Computed values

Task: estimate the BEEF-vdW result for Ca2MgCu2 (space group Immm).
Answer: volume per atom 24.0 Å³ per atom

Task: estimate the r²SCAN result for BaAuI3 (space group Cm).
Answer: volume per atom 45.8 Å³ per atom

Q: What does r²SCAN give for KTaOF4 (space group Immm)?
A: The volume per atom is 18.7 Å³ per atom.

Q: What does r2SCAN+rVV10 give for Ag2Te3 (space group Fdd2)?
A: The volume per atom is 29.9 Å³ per atom.